Calculated properties

Task: estimate the r²SCAN+rVV10 result for gadolinium-doped wurtzite Al0.67Sc0.33N (12.5% of cation sites) (zero stress, one Al26Sc16Gd6N48 special quasirandom structure (SQS)) (remark: this method missed its lab check).
Answer: kt^2 21.3 %